First-principles data

formula; space group; theory; C11 [GPa]; C12 [GPa]; C13 [GPa]; C33 [GPa]; C44 [GPa]; C15 [GPa]
PdRuF6; P-31c; r2SCAN meta-GGA; 66.5; 30.7; 40.0; 82.2; 34.3; -6.0